DFT results

formula	symmetry	functional	remark	orientationally averaged effective hole mass (harmonic average) [m₀]
beta-quartz SiO$_2$	-	TASK	doubtful	3.879
Tl$_2$Ga$_2$TeSe$_3$	Fmm2, no. 42	PW91	doubtful: the gap is so narrow that the bands may be inverted	0.416